First-principles data

When a neutral Cl vacancy in Cs2NaBiCl6 (Fm-3m) (30-atom cell, from the pure elements) is calculated with DFT (PBEsol), the ΔE<sub>f</sub> is 2.96 eV. When a neutral Cd vacancy (site 1 of 5) in Cd5ZnS3Se3 (Pm) (24-atom cell, from the pure elements) is calculated with AM05 (remark: doubtful: it includes the strain energy of another functional's geometry), the ΔE<sub>f</sub> is 3.49 eV. We ran hybrid DFT (HSE06) on a neutral interstitial oxygen atom (O<sub>i</sub>) in La<sub>2</sub>Ni (C2/m, #12) (30-atom cell, La-rich) (remark: doubtful: it includes the strain energy of another functional's geometry) and found that its ΔE<sub>f</sub> is -3.36 eV. We ran hybrid DFT (HSE06) on the neutral chlorine vacancy (VCl) in CsScCdCl<sub>6</sub> (P312, #149) (27-atom cell, from the pure elements) (remark: doubtful: the cell's symmetry or starting geometry may have kept it from a lower structure) and found that its ΔE<sub>f</sub> is 3.93 eV. When neutral antisite indium on the scandium sublattice (InSc) (site 2 of 2) in Sc<sub>2</sub>In<sub>3</sub>GaN<sub>6</sub> (Pm, #6) (24-atom cell, from the pure elements) is calculated with SG4, the ΔE<sub>f</sub> is 4.20 eV. We ran MACE-MPA-0 (machine-learned potential) on the neutral germanium vacancy (VGe) (site 6 of 8) in ordered Sn<sub>0.2</sub>Ge<sub>0.8</sub> (Cm, #8) (30-atom cell, Ge-rich) and found that its ΔE<sub>f</sub> is 1.13 eV. We ran r²SCAN+D3(BJ)-ATM on the neutral gallium self-interstitial (Ga<sub>i</sub>) in Y<sub>8</sub>GaAl<sub>2</sub> (P-1, #2) (33-atom cell, from the pure elements) and found that its ΔE<sub>f</sub> is -0.67 eV. We ran DFT (r2SCAN) on a neutral Cu interstitial in CuInTe2 (R3m) (28-atom cell, from the pure elements) and found that its ΔE<sub>f</sub> is 0.97 eV. When a neutral Pd vacancy in Ca3Pd2Ag7 (C2/m) (36-atom cell, from the pure elements) is calculated with DFT (PBEsol), the ΔE<sub>f</sub> is 1.06 eV. When the neutral nitrogen vacancy (VN) (next to 2 In, 3 Sc and 1 Y) in YSc<sub>4</sub>InN<sub>6</sub> (Pm, #6) (24-atom cell, from the pure elements) is calculated with DFT (LDA) (remark: doubtful: it includes the strain energy of another functional's geometry), the ΔE<sub>f</sub> is 2.65 eV. We ran r²SCAN-L on the neutral nickel vacancy (VNi) (site 1 of 3) in Ni<sub>7</sub>B<sub>3</sub> (P6<sub>3</sub>mc, #186) (40-atom cell, B-rich) (remark: doubtful: it includes the strain energy of another functional's geometry) and found that its ΔE<sub>f</sub> is 1.18 eV. We ran PBEsol+D3(BJ) on the neutral indium vacancy (VIn) (site 2 of 5) in In<sub>5</sub>Ga<sub>2</sub>P<sub>4</sub>As<sub>3</sub> (Cm, #8) (42-atom cell, from the pure elements) (remark: doubtful: it includes the strain energy of another functional's geometry) and found that its ΔE<sub>f</sub> is 3.56 eV. When a neutral interstitial argon atom (Ar<sub>i</sub>) in SrNiTeO<sub>6</sub> (P312, #149) (27-atom cell, from the pure elements) is calculated with DFT (r2SCAN), the ΔE<sub>f</sub> is 3.90 eV. We ran r²SCAN+SOC on neutral antisite aluminum on the gallium sublattice (AlGa) (site 4 of 4) in ordered Ga<sub>0.5</sub>Al<sub>0.5</sub>As<sub>0.25</sub>Sb<sub>0.75</sub> (Cm, #8) (48-atom cell, from the pure elements) (remark: doubtful: it includes the strain energy of another functional's geometry) and found that its ΔE<sub>f</sub> is -0.06 eV. When a neutral P interstitial in In7N2PAs4 (Imm2) (28-atom cell, from the pure elements) is calculated with MACE-MPA-0 (machine-learned potential), the ΔE<sub>f</sub> is 0.31 eV. We ran DFT (r2SCAN) on a neutral Al-on-Co antisite in Zr3Co2PdAl3 (P31m) (27-atom cell, from the pure elements) and found that its ΔE<sub>f</sub> is -0.07 eV. When the neutral rubidium vacancy (VRb) in ordered Rb<sub>0.5</sub>K<sub>1.5</sub>AuP (Pm, #6) (32-atom cell, from the pure elements) is calculated with PET-OMat-S (machine-learned potential), the ΔE<sub>f</sub> is 0.61 eV. We ran DFT (PBEsol) on the neutral sulfur vacancy (VS) (next to 6 Y) in MgY<sub>2</sub>S<sub>3</sub> (P-3m1, #164) (24-atom cell, from the pure elements) and found that its ΔE<sub>f</sub> is 4.64 eV. We ran DFT (r2SCAN) on the neutral indium vacancy (VIn) (next to 5 Pd and 3 Pt) in PtPd<sub>3</sub>In<sub>4</sub> (R-3m, #166) (32-atom cell, from the pure elements) (remark: doubtful) and found that its ΔE<sub>f</sub> is 1.31 eV. We ran PET-OMat-S (machine-learned potential) on a neutral N vacancy in Mg2La2Sb2N (I4/mmm) (35-atom cell, from the pure elements) and found that its ΔE<sub>f</sub> is 1.88 eV. When a neutral In-on-Cu antisite (site 1 of 2) in Cu6InGa (P-6m2) (24-atom cell, from the pure elements) is calculated with DFT (PBEsol), the ΔE<sub>f</sub> is 0.92 eV. When the neutral sulfur self-interstitial (S<sub>i</sub>) in Zn<sub>6</sub>S<sub>5</sub>Se (Pm, #6) (24-atom cell, from the pure elements) is calculated with DFT (PBEsol), the ΔE<sub>f</sub> is 2.36 eV. When the neutral sulfur vacancy (VS) (site 1 of 5) in Pb<sub>3</sub>Zn<sub>2</sub>S<sub>5</sub> (Cm, #8) (30-atom cell, from the pure elements) is calculated with PET-OMat-S (machine-learned potential), the ΔE<sub>f</sub> is 2.77 eV. We ran DFT (PBEsol) on the neutral cobalt vacancy (VCo) (next to 8 Co and 4 Ni) in Co<sub>5</sub>Ni<sub>4</sub> (I4/mmm, #139) (27-atom cell, Co-rich) and found that its ΔE<sub>f</sub> is 1.88 eV.